DFT results

With one-shot HSE06 on r²SCAN+rVV10 orbitals and geometries, we obtain for a polar o-phase (Pca21) HfO₂ (111) film with 5 layers of metal ions and vacuum on both sides (polar axis ∥ c, 1 O_ads (peroxide)/45 Å² on each face) (remark: not checked against measurements; the k-mesh can miss a band edge) an electron affinity (from the bulk band edge, polarization's positive face) of 0.96 eV and an electron affinity (from the bulk band edge, polarization's negative face) of 3.47 eV.
Calculations on an unsupported (1̄01) nanosheet comprising 8 cationic layers of m-ZrO₂ (P21/c) (3 O replaced by 2 F apiece on each surface per 35 Å² cell) with r²SCAN+rVV10 (remark: not checked against measurements; the k-mesh can miss a band edge) yield an electron affinity (from the bulk band edge, mean of both faces) of 4.23 eV.
Calculations on an unsupported 8-cation-layer slab model of the (0001) surface of α-Al₂O₃ (corundum, R3̄c) (indexing cell 4.8 Å × 4.8 Å × 13.0 Å, NH₃ uptake of 1 per 20 Å² per side) with one-shot HSE06 on r²SCAN+rVV10 orbitals and geometries (remark: not checked against measurements; the lowest empty level may be a vacuum state; sensitive to the arrangement of H; the k-mesh can miss a band edge) yield an electron affinity (mean of both faces) of 0.66 eV and a theoretical band gap (counting any surface states) of 2.95 eV.
Calculations on a polar o-phase (Pca21) Hf₀.₅Zr₀.₅O₂ (001) film with 6 layers of metal ions and vacuum on both sides (P along c, Hf and Zr ordered on alternate planes, 1×2 in-plane supercell, transfer of 1 O²⁻ per 53 Å² from the negative side to the positive side) with one-shot HSE06 on r²SCAN+rVV10 orbitals and geometries (remark: not checked against measurements; it may have no barrier to the lower form; only metastable; the k-mesh can miss a band edge) yield an electron affinity (from the bulk band edge, polarization's positive face) of 2.44 eV and an electron affinity (from the bulk band edge, polarization's negative face) of 3.07 eV.
With r²SCAN+rVV10, we obtain for a freestanding (112̄0)-oriented film of wurtzite GaN (P63mc, 16 cation layers thick) (bare surfaces) (remark: not checked against measurements; the k-mesh can miss a band edge) an electron affinity (from the bulk band edge, mean of both faces) of 3.81 eV.
Calculations on a substrate-free film of 10 cation layers cut parallel to (001) from crystalline TiO₂ of the α-PbO₂ structure type (Pbcn) (Miller indices referred to a 4.5 × 5.5 × 4.9 Å cell, clean surface) with one-shot HSE06 on r²SCAN+rVV10 orbitals and geometries (remark: not checked against measurements; one-shot gaps come out too wide in this compound; the k-mesh can miss a band edge) yield an electron affinity (mean of both faces) of 3.46 eV and a theoretical band gap (counting any surface states) of 4.50 eV.
With one-shot HSE06 on r²SCAN+rVV10 orbitals and geometries, we obtain for a free-standing (10-11) film of 6 cation layers cut from hexagonal (P-3m1) La2O3 (Miller indices referred to a 3.9 × 3.9 × 6.1 Å cell, clean surface) (remark: not checked against measurements; the k-mesh can miss a band edge) an electron affinity (from the bulk band edge, mean of both faces) of -2.40 eV.
Calculations on a free-standing (11-20) film of 12 cation layers cut from wurtzite (P63mc) AlN (bare) with one-shot HSE06 on r²SCAN+rVV10 orbitals and geometries (remark: not checked against measurements; the k-mesh can miss a band edge) yield an electron affinity (from the bulk band edge, mean of both faces) of 1.19 eV.